First-principles data

ordered W0.25Mo0.75S2 [P-6m2], +1% isotropic strain within the (0001) plane by GFN1-xTB (tight binding) (remark: doubtful: it relaxed to a cell whose proportions differ from the given one's by over 8%) -> electron effective mass 0.84 electron masses
KCr3O8 [C2/m], [001] axis strained uniaxially by +2% by HSE -> largest spin moment on one atom 2.729 μB
W2MoO9 [Cmmm], [100] axis strained uniaxially by -1% by GGA-PBE (remark: doubtful: the gap is so narrow that the bands may be inverted) -> hole mass (harmonic mean over directions) 1.889 m_e
CrNbSe4 [Cmmm] by GGA-PBEsol -> formation energy -0.50 eV per atom
Cd2MnB2O6 [P-1] by PBE+U -> lattice constant a 6.084 Å, lattice constant b 6.199 Å, lattice constant c 7.502 Å
antiperovskite Co3InN, [111] axis strained uniaxially by -1% by RPBE -> volume 11.6 Å³ per atom
ZrNbO4 [P-4m2], +1.5% isotropic strain within the (001) plane by revTPSS (remark: doubtful: the average over energy may be far from the value at the Fermi level itself, and can even change the other way) -> density of states within about 0.2 eV of the Fermi level 0.634 states/eV per atom
Pt3Ag [Pm-3m] by MACE-MPA-0 (machine-learned potential) -> bulk modulus 186 GPa